First-principles data

[DFT-PBEsol] Ga2BP3 (Imm2), (001) biaxial strain, ε = +1.5%: a = 3.642 angstrom, length of lattice vector b = 11.01 angstrom, length of lattice vector c = 5.140 angstrom, density = 3.917 g/cm³, nearest-neighbor distance averaged over all atoms = 2.115 angstrom, shortest center-to-vertex distance in the Ga coordination polyhedron = 2.324 angstrom
[DFT (LDA)] SnPb (R-3m): ΔEf = 0.03 eV per atom
[PET-OMAD-S (machine-learned potential)] chalcopyrite CuGaTe2 (I-42d), +1.6% biaxial strain in the (001) plane, other dimensions held: frequency of the lowest Γ-point optical mode (negative values denote imaginary frequencies) = 52.97 cm^-1
[DFT-r2SCAN] ordered AlAs0.125P0.125Sb0.75 (Amm2), sheared by +1.8% between the [001] and [100] axes: total energy per atom referenced to zero strain = 1.246 meV/atom, stress in shear = 0.810 GPa
[DFT-PBEsol] WSO6 (P4/mmm): density = 5.391 g/cm³, nearest-neighbor distance averaged over all atoms = 1.760 angstrom, a = 3.700 angstrom, length of lattice vector c = 7.018 angstrom, average distance from the S site to its 6 nearest neighbors = 1.770 angstrom
[PBE+U] Mn2Co2O7 (Fdd2): average volume per atom = 12.7 Å3/atom
[DFT-r2SCAN] AgLuRb2I6 (Fm-3m): hole effective mass (harmonic mean over directions) = 0.497 m0
[PBE+U] Co3CaCs4F12 (P1): a = 6.350 angstrom, length of lattice vector b = 6.351 angstrom, length of lattice vector c = 10.89 angstrom